Computed values

DFT (PBEsol) gives 6H-silicon carbide (+1.2% biaxial strain in the (11-20) plane) a CBM effective mass of 0.49 m_e. Experimentally, unstrained SiC (6H, P63mc) has an electron mass of 0.69 m_e.
DFT (PBEsol) gives the lutetium yttrium tantalum oxide LuYTa2O8 in C2 (remark: doubtful) a CBM effective mass of 1.40 m_e.
r2SCAN meta-GGA predicts that the gallium aluminum oxide Ga3AlO6 in R3 (+1.6% biaxial strain in the (0001) plane) has a CBM effective mass of 0.28 m_e.
r2SCAN meta-GGA predicts that HZO in I41/a has a CBM effective mass of 0.90 m_e.
r2SCAN meta-GGA predicts that GeSc2Te4 in I-4m2 has a CBM effective mass of 0.46 m_e.
RPBE gives SnTiSrBaO6 in F-43m (remark: doubtful) a CBM effective mass of 3.20 m_e.
r2SCAN+D4 gives the magnesium cadmium zinc oxide Mg2CdZn3O6 in P3m1 (+2.4% biaxial strain in the (11-20) plane) a CBM effective mass of 0.27 m_e.
WC gives the copper indium gallium oxide Cu3In2GaO6 in P-3m1 a CBM effective mass of 0.48 m_e.
DFT (PBE) gives Pb5STe4 in I4/mmm (at 1 GPa) a CBM effective mass of 0.18 m_e.
DFT (PBEsol) predicts that GeHf3O8 in P2/m has a CBM effective mass of 0.52 m_e.
DFT (PBE) gives the lithium gallium aluminum telluride Li2GaAlTe4 in I-4 a CBM effective mass of 0.54 m_e.
mBJ gives hafnium titanate in Pc (on the lattice of HfZrO4) (remark: doubtful) a CBM effective mass of 2.75 m_e.
r2SCAN meta-GGA predicts that CuTe2I in P21/c (+6.75% shear strain between [001] and [010]) (remark: doubtful) has a CBM effective mass of 0.79 m_e.
RPBE gives NbTaLiNaO6 in R3 (-0.5% uniaxial strain along [1-100]) a CBM effective mass of 1.35 m_e.
DFT (PBE) gives the indium gallium aluminum nitride InGa3Al2N6 in Cm a CBM effective mass of 0.21 m_e.
DFT (PBEsol) predicts that CdZn3Te4 in P3m1 (-1.2% biaxial strain in the (0001) plane) has a CBM effective mass of 0.08 m_e.